DFT results

KInP2S7 (space group C2), at 0.5 GPa by r2SCAN meta-GGA → average electron effective mass 1.57 m₀
NaBrI6 (space group R-3m) by DFT (PBEsol) → average electron effective mass 0.19 m₀
ClNa (space group R3m) by r2SCAN meta-GGA → average electron effective mass 0.49 m₀
Hf2K2O5 (space group C2/m) by TPSS → average electron effective mass 0.51 m₀
C4H8N10O8 (space group P-1), +1.5% biaxial strain in the (001) plane by HSE06+D3(BJ) (remark: doubtful) → average electron effective mass 4.75 m₀
Zr3Pt4P4 (space group I-42m) by TASK → average electron effective mass 0.78 m₀
La2GeBr2 (space group P-3m1), +3.38% shear strain between [1-100] and [11-20] by r2SCAN+D3(BJ) (remark: doubtful) → average electron effective mass 0.34 m₀
HINa2 (space group P4/mmm) by SCAN → average electron effective mass 0.43 m₀